| Crystal | System | Functional | Remark | log10 of the defect diffusivity in cm²/s, charge +1, 100 °C | log10 of the defect diffusivity in cm²/s, charge +1, 200 °C | log10 of the defect diffusivity in cm²/s, charge +1, 300 °C | log10 of the defect diffusivity in cm²/s, charge +1, 400 °C |
|---|---|---|---|---|---|---|---|
| hydrogen interstitial in low-density a-InGaZnO4 with a density of 4.75 g cm⁻³ | 168-atom sample no. 8 | HSE06 (relaxed in HSE06) + transition-state theory with r2SCAN prefactors | a learned potential made the glass; the activation energy is too high, to judge by measurements | -26.4 | -21.3 | -18.0 | -15.6 |